First-principles data

formula & symmetry & case & theory & remark & result \\
\hline
SnHf2SiO8 & Pmmm & - & DFT-PBE & - & heat of formation -2.68 eV atom⁻¹ \\
TcAgO$_4$ & I4$_1$/a & (001) surface plane, 8.3 Å thin film & DFT-PBE & - & ionization potential (IP) 6.86 eV \\
BaGe$_3$ & R$\bar{3}$m & - & PET-OMAD-S (machine-learned potential) & - & heat of formation -0.34 eV atom⁻¹ \\
Cu$_3$Ge & P$\bar{6}$m2 & neutral antisite Cu on the Ge sublattice, supercell of 36 atoms & DFT-PBEsol & doubtful & density of electronic states g(E) within roughly 0.4 eV on either side of the Fermi level 0.321 states/eV per atom \\
WMoS4 & P-6m2 & neutral W-on-S antisite (next to 3 Mo), 24-atom cell & rev-vdW-DF2 & - & mean radial displacement of the defect's first coordination shell (positive outward) -0.058 angstrom; largest displacement of a host atom 0.090 angstrom \\
ordered NaMgSb$_{0.5}$As$_{0.5}$ & Pmma & (110) surface plane, 9.0 Å thin film & DFT (r2SCAN) & - & ionization potential (IP) 4.20 eV \\
SnSe2O6 & P21/c & N substituting for O (site 2 of 3), 4.17% N & DFT-PBEsol & - & a-axis lattice constant 4.795 angstrom; b 8.611 angstrom; cell length c 7.025 angstrom; mean distance between the dopant and the closest atom 1.804 angstrom; per-atom volume change ΔV/V$_0$ 0.093 % \\
CoIrGeSi & P2$_1$ & (100) surface plane, 4.6 Å thin film & DFT-PBE & - & average distance from each atom to its closest neighbor 2.318 angstrom; separation of the film's two opposite outermost atomic planes 3.483 angstrom; minimum atomic pair distance r$_{min}$ 2.256 angstrom \\
tetragonal perovskite NbKO$_3$ & - & neutral K vacancy, supercell of 30 atoms & DFT-PBEsol & doubtful & total magnetization of the cell 0.476 μ_B; highest spin moment of any atom 0.039 μ_B \\
CrF3 & R-3c & neutral F vacancy, 32-atom cell & DFT (LDA) & - & total magnetization of the cell 25 μ_B; highest spin moment of any atom 3.445 μ_B \\
TiVSi4 & F222 & (110) surface, 6.1 Å film & DFT (LDA) & - & workfunction 4.49 eV \\
NbTiCN & P4/mmm & (110) surface plane, 4.3 Å thin film & DFT (r2SCAN) & - & density of electronic states g(E) within roughly 0.2 eV on either side of the Fermi level 0.397 states/eV per atom \\
Al$_6$NbTi & C2/m & neutral antisite Nb on the Al sublattice (next to 8 Al, 3 Nb and 1 Ti), supercell of 24 atoms & DFT (LDA) & - & mean radial displacement of the defect's first coordination shell (positive outward) 0.003 angstrom; largest displacement of a host atom 0.060 angstrom \\
Sn2Si3C4Ge & Cm & neutral Ge-on-Sn antisite (next to 3 C and 1 Ge), 30-atom cell & DFT-PBEsol & - & density of electronic states g(E) within roughly 0.4 eV on either side of the Fermi level 0.141 states/eV per atom \\
Co$_2$FeO$_4$ spinel & - & - & DFT-PBE & - & cell volume per atom 9.7 Å^3/atom \\
Al$_3$NiPt & Cm & neutral N in an interstitial position, referenced to the elemental phases, 30 atoms per supercell, biaxial ε$_∥$ = -0.5% in (11$\bar{2}$0) & PET-MAD-S 1.6 (machine-learned potential) & - & formation enthalpy 0.11 eV \\
MnP-type PdSi & Pnma & (001) surface plane, 15.2 Å thin film & DFT (LDA) & - & workfunction 4.86 eV \\
In4GaSb2As3 & Cm & - & PET-OMat-S (machine-learned potential) & - & heat of formation -0.19 eV atom⁻¹ \\
NbAs$_2$ & C2/m & (100) surface plane, 16.4 Å thin film & DFT (LDA) & doubtful: it includes the strain energy of another functional's geometry & surface energy γ 1.74 J/m² \\
Ca4I5Br3 & Cm & - & revPBE & doubtful: it includes the strain energy of another functional's geometry & formation energy referenced to the Pnnm phases of CaBr$_2$ and CaI$_2$ 6.929 meV atom⁻¹ \\
ordered InTe$_{0.5}$Se$_{0.5}$ & R3m & two-dimensional crystal, 2L & PBEsol+D3 & doubtful & ionization potential (IP) 5.12 eV \\
ordered Ga$_{0.75}$Al$_{0.25}$P & P$\bar{4}$m2 & neutral Al vacancy, supercell of 32 atoms & DFT-PBE & - & mean radial displacement of the defect's first coordination shell (positive outward) 0.008 angstrom; largest displacement of a host atom 0.060 angstrom \\
Al$_3$Ga$_3$As$_2$P$_4$ & Cm & - & PBE+D3(BJ) & doubtful & electron effective mass m* 0.36 m_0 \\
ordered In$_{0.2}$Al$_{0.8}$P$_{0.5}$Sb$_{0.1}$As$_{0.4}$ & Cm & - & DFT-PBEsol & - & theoretical bandgap energy 0.72 eV \\